When Cu4In3AlO8 (P2/m) (-1% uniaxial strain along [001]) is calculated with PBEsol, the conduction-band effective mass is 0.52 m0.
We ran PBEsol+D3 on Ga2AlAs3 (P3m1) and found that its volume is 23 Å³/atom.